Calculations on ZnRb2O2 (Ibam) (cell parameters taken from K2ZnO2) with DD-RSH-CAM yield a calculated direct band gap of 6.102 eV.